Calculated properties

Q: What does r2SCAN give for MnFeNi (space group P3m1, trigonal)?
A: The N(E) within ~0.4 eV of E_F is 1.303 states/eV per atom.

Q: What does r2SCAN+rVV10 give for a sheet of WSSe (space group R3m) (1 layer) (remark: doubtful)?
A: The E_vac − E_CBM is 3.33 eV.